formula; space group; case; method; remark; result
AlSb; F4̄3m, no. 216; He in an interstitial site at the intrinsic (111) stacking fault, charge 0; HSE06 on r2SCAN geometries (VASP); not checked against measurements; minimum segregation energy over the fault sites (E_seg < 0 when bound) -0.119 eV
hydroxylated monoclinic HfO2(-111), with 2.3 terminal OH and 2.3 bridging OH per nm²; -; "O atom (in C5H9O2; bonded to C, and to Hf of the surface; one of 2 alike) of reacted tBuCOOH (split into C5H9O2 (on Hf) and H (on O)), coverage 0.76 per nm²"; HSE06 ΔSCF on r2SCAN+rVV10 geometries; "its lab check passed, but had no case like this; other products may be lower"; "binding energy Eb of the oxygen 1s level with respect to the vacuum level of the surface without adsorbates (calibrated to one measured line) 537.08 eV; O 1s relative binding energy (substrate line set to zero) 1.88 eV"
zinc-blende SiGe; -; Ir_Si center, an ordered alloy, in its lowest form at each charge; DD-r2SCAN; "the same atoms are lower as another defect; the spin is unsure; not checked against measurements"; "relaxation volume ΔV_rel of the -1 charge state, Fermi energy at the valence band edge -0.6 Å3; ΔV_rel (q = -1, EF = EC) 2.0 Å3; lowest (most negative or least positive) strain derivative of the formation energy among defect orientations, (001) biaxial tension, charge state -1, Fermi level at the valence band maximum -76 meV/%; (dE_f/dε_∥)_max over orientations, (001) biaxial strain, tension positive, q = -1, EF = E_VBM 44 meV/%; strain sensitivity of the defect formation energy under [110] uniaxial tensile stress, signed minimum over orientations (q = -1, Fermi level at VBM) -120 meV/%; maximum strain derivative of the defect formation energy over orientations, uniaxial tension along [110], charge state -1, Fermi level at the VBM 47 meV/%"
Ru; P6₃/mmc, no. 194; freestanding 0.7-nm-thick (101̄0)-oriented thin film, 6 atomic layers, both faces Ru-terminated and cut 0.78 Å above the next layer, 300 K, current along [1-210]; PBEsol + non-self-consistent spin-orbit coupling on rescaled r2SCAN geometries; "not checked against measurements; functionals differ widely on its moments"; "width-normalized ballistic conductance 16.0 G₀/nm; specific ballistic conductance Gb/A 1.77 ×10¹⁵ S/m²; (G_bal/A)/(G_bal/A)_bulk 1.22; σ/σ_bulk (same constant τ) 0.780"
2H-AlN; -; -; rev-vdW-DF2; -; "nearest-neighbor Al-Al distance 3.084 Å; d_min(Al-N) 1.897 Å; nearest-neighbor N-N distance 3.084 Å"
gas-phase reaction ZnMe(OEt) → ZnMe(OH) + C2H4; -; -; transition-state theory on PBE0-D3(BJ); not checked against measurements; "log10 of the high-pressure-limit rate constant in s⁻¹ at 200 °C -14.1; log10 of the high-pressure-limit rate constant in s⁻¹ at 300 °C -9.3; log10 of the high-pressure-limit rate constant in s⁻¹ at 400 °C -5.8"
aqueous-phase scission of the germanium–oxygen bond in Ge(OH)₃-OGeH₃ (a molecular model for GeO₂) by the F⁻ ion; -; 3 further explicit waters, etchant at 1 mol/L, associative path; r2SCAN-D4/SMD//B3LYP-D4; this method missed its lab check; "Gibbs free energy of association of the separated reactants into the reactant complex at 25 °C 10.4 kJ mol⁻¹; first transition-state free energy referenced to the reactants at infinite separation (germanium–fluorine bond formation, 25 °C) 24.6 kJ mol⁻¹; G_rel of the 1st intermediate (adduct, T = 25 °C, referenced to separated reactants) 6.0 kJ mol⁻¹; Gibbs free energy change from the isolated reactants to the second transition state (involving 2 H transfers) at 25 °C 54.1 kJ mol⁻¹; second-intermediate free energy referenced to the free reactants (adduct, 25 °C) 56.5 kJ mol⁻¹; relative Gibbs energy of TS3 (Ge-O scission, 25 °C, separated reactants = 0) 59.9 kJ mol⁻¹"
sapphire (Al₂O₃); -; Moᵢ center; r2SCAN with HSE06 band edges; "a lower state may be missing; less sure for a partly filled d or f shell; an unsure finite-size correction; the carriers may be the host's own; a charge may not be stable; the host's gap may be too narrow; the guest may have taken a host atom's site"; "E(6+/5+) - E_VBM 0.90 eV; E_CBM - E(6+/5+) 7.21 eV"
free-standing ZrO₂ slab (parent phase: monoclinic P21/c, orientation: (110), cation layers: 5); -; bare; r2SCAN+rVV10; not checked against measurements; "tensile surface stress along the 5.29 Å in-plane lattice vector (compression negative) -0.41 N/m; surface stress perpendicular to the 5.29 Å cell edge (tensile positive) 4.04 N/m; absolute shear surface stress along the 5.29 Å lattice vector 0.15 N/m"
N in place of one Si atom 5.4 Å below the Si-terminated C49-TiSi2(021) surface; -; axes a < c < b, N relaxes off the site; RPBE on rescaled rev-vdW-DF2 geometries; "the same calculation in rev-vdW-DF2 missed its lab check on pure metals; the real surface would probably be partly covered by its own adatoms"; E_form(N_Si) with respect to NH₃(g) − 3/2 H₂(g) and solid Si 2.65 eV
aqueous conversion of [AsO2(C2H3O2)(OH)]⁻ (distorted tetrahedral, singlet, ligand bound by 1 carboxyl O) to [AsO(C2H3O2)(OH)3]⁻ (trigonal bipyramidal, singlet, ligand bound by 1 carboxyl O); -; "balanced by liquid water; ligand, in any protonation state: acetate"; r2SCAN-D4/SMD//B3LYP-D4 with no outer waters; not checked against measurements; standard Gibbs energy change at 25 °C 1.2 kJ mol⁻¹
zinc-blende CdS; -; Taᵢ center; G₀W₀@r2SCAN + r2SCAN relaxation energies; "a lower state may be missing; spin-orbit coupling matters here, and is left out; less sure for a partly filled d or f shell; an unsure finite-size correction; not converged with the cell's size; not checked against measurements"; E(5+/4+) - E_VBM 0.71 eV
TaSi₂; P6₂22, no. 180; randomly distributed Si_Ta substitutional defects, 12.2 per 100 lattice sites, or 37% of the Ta sites, atoms at rest, averaged over directions; LDA + Kubo-Greenwood on PBEsol geometries; "not checked against measurements; the lattice partly rebuilt itself on relaxing"; "residual resistivity ρ0 164 μΩ-cm; specific residual resistivity of the defects ρ0/c 13 μΩ cm per % of sites"
an isolated pair of neutral Mg and Ge atoms; -; lowest electronic state found, positive if the Ge end is positive; scalar-relativistic r2SCAN; -; "μ(R = 0.5 Å) 1.34 D; μ(R = 0.6 Å) 0.65 D; μ(R = 0.7 Å) -2.81 D; μ(R = 0.8 Å) -3.02 D; μ(R = 0.9 Å) -0.84 D; μ(R = 1 Å) -1.05 D"
aqueous cleavage of the Si-N bond of Si(OH)3-N(SiH3)2 (a cluster model of silicon nitride) by HO2⁻ (keeping its O-O bond); -; 3 further explicit waters, etchant at 1 mol/L, associative path; PBE0-D3(BJ)/SMD//B3LYP-D4; "this method missed its lab check; in ωB97M-V/SMD it lies below a neighboring minimum, so is no barrier from that side"; "free energy of the hydrogen-transfer transition state TS2 with respect to the isolated reactants at 25 °C 44.4 kJ mol⁻¹; relative Gibbs energy of TS3 (Si-N scission, 25 °C, separated reactants = 0) 54.8 kJ mol⁻¹"
gas-phase dissociation BMe2(OAc)⁻ → BMe2 + OAc⁻; -; -; ωB97M-V//ωB97X-D3(BJ); "not checked against measurements; the ion is at best metastable; a dipole-bound anion wouldn't show in this basis"; D(0 K) 2.24 eV
In-Ga-O in the amorphous phase (In:Ga at. ratio 1:1); -; O atom (bonded to 2 In and 1 Ga at 1.88 to 2.16 Å), defect-free, quenched sample 2; LAK on r2SCAN geometries; "such values missed their lab check; a learned potential made the glass"; electric quadrupole coupling constant C_Q of the O-17 nucleus 3.78 MHz
amorphous SiBCN with 8 at.% H (Si₂₈B₂₄N₅₄C₈H₁₀ model); -; reaction Si-C + NH3 → Si-NH2 + H-C of one molecule with one Si-C bond, at one 1.81 Å bond picked as typical, with the attacked Si bonded to 2 N and 2 C, and the leaving C to 2 B and 2 Si at angles of 81°, 104° and 132° to the bond, at the transition state; r2SCAN+rVV10; "the glass is a bond-switching model; other bonds change too; the attacked bond doesn't fully break"; "imaginary frequency (rest of the glass fixed) 339 cm-1; interatomic distance from the attacked Si center to the leaving-group C 1.95 Å; r(Si_attacked–N_molecule) 1.94 Å; N–H distance (N from the molecule, H the transferred atom) 1.59 Å; internuclear distance r from the migrating H to the leaving-group C 1.15 Å"
bare CoSi₂(111) slab whose topmost trilayer is Si–Co–Si; -; C atom (bonded to 3 H and S) of intact adsorbed MeSH, coverage 0.91 per nm²; RPBE ΔSCF on r2SCAN+rVV10 geometries; not checked against measurements; core-level C 1s binding-energy shift (relative to C bonded to 3 H and S in gaseous MeSH, after adding the adsorbate-free surface's work function) -1.70 eV
the aqueous cleavage of the Si-H bond of Si(OSiH3)3-H (a cluster model of silicon's native oxide) by water; -; 3 further explicit waters, in pure water, associative path; DLPNO-CCSD(T)/CBS//B3LYP-D4 plus ωB97M-V/SMD solvation; this method missed its lab check; "Gibbs free energy of activation ΔG‡ at 25 °C for the greatest climb from the reactants or any previously reached minimum 124.2 kJ mol⁻¹; decadic logarithm of the Eyring–Polanyi rate per bond in s⁻¹ at 25 °C in neat water -9.0"
CH₂CHCH* → C₂H₂* + CH₂* step on the Ni-terminated (100) facet of δ-Ni₂Si, indexed with b < a < c; -; -; r2SCAN+rVV10//rev-vdW-DF2; "the same calculation in rev-vdW-DF2 missed its lab check; the surface itself rearranges"; barrier height from the adsorbed reactant to the transition state 1.15 eV
Si-N bond scission by aqueous H₃PO₄ in Si(NH₂)F₂-NHSiH₃ (a model cluster for Si3N4); -; 3 further explicit waters, etchant at 1 mol/L, associative path; r2SCAN-D4/SMD//B3LYP-D4; "this method missed its lab check; probably overstates the barrier, as another protonated group would leave first; ωB97M-V's Si-N barriers are far below those from measured etch rates"; "Gibbs free energy of activation ΔG‡ at 25 °C for the greatest climb from the reactants or any previously reached minimum 39.3 kJ mol⁻¹; per-bond log10 TST rate (rate in s⁻¹) for 1 M etchant at T = 25 °C 5.9"
α-cristobalite SiO₂ cut along the (101) plane and hydroxylated to 4.9 Q³ Si–OH groups per nm²; -; "etch step (*O)SiF3 + CH2F2(g) → *OCH2F + SiF4(g) (CH2F2 breaking the last Si-O back bond; once the site has reacted with 2 HF), 1.63 nm² cell"; r2SCAN+rVV10; -; bond length d_O–C in the product for the bond formed in the reaction 1.39 Å
clean (110)-oriented RuAl surface; -; "C atom (in C4O4W; bonded to O and W; one of 3 alike) of reacted W(CO)6 (split into C4O4W (on Al and Ru) and 2 × CO (on Ru)), coverage 1.00 per nm²"; r2SCAN on r2SCAN+rVV10 geometries; other products may be lower; "ground-state q_Bader(C) 0.56 e; atoms-in-molecules (AIM) charge on C with the core vacancy present and its charge counted -0.09 e; Bader electrons gained by the adsorbate upon core-hole creation (overestimates the charge transfer) 0.87"
In-Ga-O in the amorphous phase (In:Ga at. ratio 3:1); -; "O atom (bonded to 2 In and 1 Ga; 3.19 Å from the defect) at an O vacancy holding one H (charge +1; as H on metal; the missing O was bonded to 3 In and 1 Ga; nearest metals In at 2.1 Å, In at 2.4 Å, In at 2.5 Å, Ga at 3.2 Å and Ga at 3.4 Å)"; HSE06 on r2SCAN geometries; "such values missed their lab check; a learned potential made the glass; includes a lasting rearrangement of the glass"; electric quadrupole coupling constant C_Q of the O-17 nucleus 5.34 MHz
Al₃Ta; I4/mmm, no. 139; Nᵢ center, D022 structure; RPBE + defect scattering theory; "not checked against measurements; only the initial slope, as a whole at.% may add far less; spin-orbit coupling would change it"; Tr(Δρ0)/(3c) (c → 0) 33.5 μΩ cm per at.%
InGaZnO₄ with an amorphous structure; -; "Ga atom (bonded to 4 O; 2.59 Å from the defect) at interstitial H (charge -1; as H on metal; nearest metals In at 1.9 Å, In at 2.2 Å, Ga at 2.6 Å, Ga at 2.6 Å and Zn at 2.8 Å)"; LAK on r2SCAN geometries; "such values missed their lab check; a learned potential made the glass; usually not the lowest form at this charge"; gallium-71 quadrupolar coupling C_Q -10.0 MHz
wet-etch step in which aqueous HF₂⁻ cleaves SiF₃-H at the Si-H bond; -; 3 further explicit waters, etchant at 1 mol/L, associative path; r2SCAN-D4/SMD//B3LYP-D4; this method missed its lab check; "Gibbs free energy of association of the separated reactants into the reactant complex at 25 °C 26.4 kJ mol⁻¹; G_rel of the 1st intermediate (adduct, T = 25 °C, referenced to separated reactants) -26.9 kJ mol⁻¹; relative Gibbs energy of TS2 at 25 °C (forming Si–F bond, 2 H transfers, separated reactants = 0) -7.9 kJ mol⁻¹; second-intermediate free energy referenced to the free reactants (adduct, 25 °C) -21.5 kJ mol⁻¹; Gibbs energy of the third transition state relative to the separated reactants (Si-H breaks and H transfer, 25 °C) -19.3 kJ/mol; ΔGPC relative to isolated reactants (T = 25 °C) -144.4 kJ mol⁻¹"
polar orthorhombic (Pca21) Hf0.5Zr0.5O2 with La on 6.25% of the cation sites and compensating vacancies on 1.56% of the O sites; -; clamped to the polar phase's (001) plane at -2% biaxial strain, in its own lowest orientation, one quasi-random Hf15Zr15La2O63 cell; LDA; not checked against measurements; ΔE relative to the polar Pca2_1 film -23.5 meV per formula unit
reaction Mo(N(CH3)2)4(g) + 4 SiH3Cl(g) → MoSi2(s) + 4 CH3NCH2(g) + 2 SiCl2(g) + 8 H2(g); -; -; r2SCAN+rVV10//rev-vdW-DF2; this method missed its lab check, putting depositions too far uphill; "ΔE_rxn (electronic) 5.21 eV; Gibbs free energy change at 200 °C for gaseous reactants and products each at 1 bar -1.36 eV; Gibbs free energy change at 300 °C for gaseous reactants and products each at 1 bar -2.53 eV; Gibbs free energy change at 400 °C for gaseous reactants and products each at 1 bar -3.71 eV"
Ir(111) with an adlayer of F atoms; -; 1.03 nm² cell; rev-vdW-DF2; -; "Φ at 7.8 adsorbates per nm² 7.64 eV; mean Bader partial charge summed over each adsorbate, at 7.8 adsorbates per square nanometer -0.48 e; Φ at 9.7 adsorbates per nm² 8.00 eV; mean Bader partial charge summed over each adsorbate, at 9.7 adsorbates per square nanometer -0.46 e; Φ at 11.6 adsorbates per nm² 8.29 eV; mean Bader partial charge summed over each adsorbate, at 11.6 adsorbates per square nanometer -0.45 e"
the gas-phase reaction Zn(acac)2 → Zn(acac) + acac; -; acac: acetylacetonato; a collision-limit estimate on r2SCAN-D4//PBE0-D3(BJ); not checked against measurements; "log10 of an upper bound on the high-pressure rate constant in s⁻¹ at 200 °C -23.7; log10 of an upper bound on the high-pressure rate constant in s⁻¹ at 300 °C -15.8; log10 of an upper bound on the high-pressure rate constant in s⁻¹ at 400 °C -10.3"